| crystal | space group | case | method | remark | result |
|---|---|---|---|---|---|
| Si | - | Fe on a lattice site, charge -1, spin 5/2, about Td symmetry, nucleus: Si with 4 Si at 2.35 to 2.36 Å, 7.7 Å from the atom with the most spin, mean of 12 alike | DD-PBE0 on HSE06 geometries | - | net spin within the atom's Voronoi cell 0.008 electrons |
| 4H-SiC | P63mc | N on C's site next to P on C's site, 4H polytype, charge +1, spin 1/2, on the hexagonal site of C and the hexagonal site of C, about C1 symmetry, nucleus: P with 4 Si at 2.15 to 2.20 Å, part of the defect, 2.2 Å from the atom with the most spin | HSE06 | sensitive to the k-mesh | net spin within the atom's Voronoi cell 0.015 electrons; s-orbital spin population in the atom's PAW sphere 0.005 electrons; l = 1 component of the spin population in the atom's PAW sphere 0.004 electrons; d-projected spin magnetization within the atom's PAW sphere 0.001 electrons |
| low quartz (SiO2) | - | F dopant on an O site neighboring a P dopant on a Si site, charge +1, spin 1/2, about C1 symmetry, nucleus: Si with 4 O at 1.59 to 1.68 Å, 2.97 Å from the atom with the most spin, mean of 2 alike | PBEsol on HSE06 geometries | this charge is never the stable one | net spin within the atom's Voronoi cell 0.002 electrons |
| monoclinic HfO2 | P21/c | F dopant on an O site neighboring the O vacancy, charge 0, spin 1/2, on the O site with 4 Hf at a mean 2.20 Å and the O site with 3 Hf at a mean 2.08 Å, about C1 symmetry, nucleus: Hf with 5 O at 2.09 to 2.22 Å and 1 F at 2.21 Å, with the most spin | HSE06 | - | net spin within the atom's Voronoi cell 0.346 electrons; s-orbital spin population in the atom's PAW sphere 0.002 electrons; l = 1 component of the spin population in the atom's PAW sphere 0.004 electrons; d-projected spin magnetization within the atom's PAW sphere 0.260 electrons |
| β-Si3N4 | - | N vacancy neighboring an interstitial H atom, charge +1, spin 1/2, on the N site with 3 Si at a mean 1.73 Å, about Cs symmetry, nucleus: Si with 1 H at 1.54 Å and 3 N at 1.70 to 1.71 Å, 3.38 Å from the atom with the most spin | r2SCAN on HSE06 geometries | this charge is never the stable one | net spin within the atom's Voronoi cell 0.082 electrons |